Simulation summary

tetragonal ZnRh₅Sc₂B₂ (P4/mbm), (1 0 0) surface plane, terminated by Rh over B; r²SCAN; workfunction: 4.31 eV
tetragonal Zn₄CdO₅ (I4̄m2), (1 0 0) surface plane, terminated by Zn4CdO5 over Zn4CdO5, from the bulk band edges; r²SCAN; ionization potential: 5.96 eV
triclinic Ti₇LiCs₃O₁₆ (P1), nitrogen incorporated on the oxygen sublattice (N_{O}), Wyckoff position 1a (0.45, 0.33, 0.58); HSE (remark: further charges may be stable); E(+2/+3) - E_VBM: 1.75 eV; E_CBM - E(+2/+3): 2.81 eV; E(+1/+2) - E_VBM: 1.76 eV; E_CBM - E(+1/+2): 2.80 eV; E(-1/+1) - E_VBM: 1.76 eV; E_CBM - E(-1/+1): 2.80 eV
SrCa3Ge2 (Pmc21), Sr on Ca's site, site 2b at 0.5 0.43 0.04, in the growth that favours it most; r²SCAN with HSE06 band edges; defect formation energy ΔHD,q (q = 0, EF = EV): -0.01 eV
rhombohedral CoAgF₃ (R3̄c), (011̄2) surface plane, terminated by F over Co, from the bulk band edges; HSE; electron affinity: 3.61 eV
Zn8Se7S (F-43m), Li on Zn's site, site 16e at 0.62 0.62 0.62; HSE; E(-1/0) - E_VBM: 0.12 eV; E_CBM - E(-1/0): 2.35 eV
Ag2BeSnSe4 (I-4), Li on Be's site, in the growth that favours it most; r²SCAN+rVV10 with HSE06 band edges; ΔHf (EF = E_VBM + Eg/2): 0.31 eV
zinc-blende indium monophosphide, diffusion of interstitial chromium, charge state +1, unpaired electrons: 5; r²SCAN; E_mig for diffusion in three dimensions: 0.78 eV
monoclinic RbC₄N₅ (P2₁/c), carbon-site vacancy (V_{C}), 4e site (0.45, 0.74, 0.65); r²SCAN with HSE06 band edges; zero-phonon transition energy for electron capture by the q = +1 defect: 4.04 eV; lattice relaxation energy for electron capture by the +1 charge state: 0.84 eV; mean phonon energy ħω for electron capture at q = +1: 93 meV; classical electron capture barrier ΔEb (initial charge +1): 3.05 eV; vertical emission energy for radiative electron capture by the +1 state: 3.20 eV; emission FWHM at 300 K for electron capture in charge state +1: 0.68 eV
Ca2Fe9O13 (C2/m); r²SCAN; mean atomic volume: 10.4 Å^3/atom
NaZnPO4 (P21/c), Na on Zn's site; DD-RSH-CAM (remark: further charges may be stable); E(-1/0) - E_VBM: 2.93 eV; E_CBM - E(-1/0): 6.08 eV
VO2 (Pca21), (010) surface, ending in O over V, O and O, from the bulk band edges; HSE; electron affinity: 5.64 eV
tetragonal NbTiO₄ (I4₁md), (1 0 0) surface plane, terminated by O over TiNbO₂, from the bulk band edges; HSE; electron affinity: 4.28 eV
scheelite SrWO4 (I41/a), (112) surface, ending in O over O; r²SCAN; surface energy σ: 0.64 J/m^2
cobalt triphosphide skutterudite, (1 0 0) surface plane, terminated by P over Co; r²SCAN; workfunction: 5.00 eV
tetragonal Ga₂Rh₄MnMg (P4/mmm), (1 0 1) surface plane, terminated by half a plane of Rh over MgMn and, on the other side, terminated by half a plane of Rh over 2 Ga; r²SCAN; average surface energy of the two slab faces: 2.25 J/m^2; directionally averaged mean tensile surface stress f: 1.7 N/m
β-tricalcium dinitride, carbon incorporated on the nitrogen sublattice (C_{N}); HSE; E(-1/0) - E_VBM: 1.45 eV; E_CBM - E(-1/0): 0.26 eV
orthorhombic perovskite GaYO₃, yttrium-site vacancy (V_{Y}), growth conditions most conducive to defect formation; r²SCAN with HSE06 band edges; ΔHf (EF = E_VBM + Eg/2): 1.84 eV
double perovskite TaScSr₂O₆ (P2₁/c), titanium incorporated on the tantalum sublattice (Ti_{Ta}), growth conditions most conducive to defect formation; r²SCAN with HSE06 band edges (remark: further charges may be stable); ΔHf (EF = E_VBM + Eg/2): -0.45 eV
beta-Mg2P2O7 (C2/m), Li on Mg's site, in the growth that favours it most; r²SCAN with HSE06 band edges (remark: further charges may be stable); defect formation energy ΔHD,q (q = 0, EF = EV): 1.52 eV; defect formation energy ΔHD,q (q = -1, EF = EV): 3.36 eV
wurtzite gallium mononitride (P6₃mc), fluorine-sulfur pair (Fᵢ–S_{N}); HSE (remark: F_i can rearrange into a lower defect); association energy (energy released on pairing) for S_{N}⁺¹ + Fᵢ⁻¹ -> (S_{N}–Fᵢ)⁰: 0.61 eV
Ba3Cr2WO9 (P63/mmc), (10-10) surface, ending in 2 O over Ba2Cr2O2, from the bulk band edges; r²SCAN+U; ionization potential: 4.33 eV
chalcopyrite CdSnAs2 (I-42d), (001) surface, ending in half a plane of As over CdSn; r²SCAN+rVV10; mean of the two principal surface stresses (tension positive): 1.0 N/m
trigonal In₂Mg₂Se₅ (P3̄m1), nitrogen incorporated on the selenium sublattice (N_{Se}), defect at 2d (1/3, 2/3, 0.82), optimal synthesis conditions for its formation; r²SCAN+rVV10 with HSE06 band edges (remark: further charges may be stable); ΔHf (EF = E_VBM + Eg/2): 2.30 eV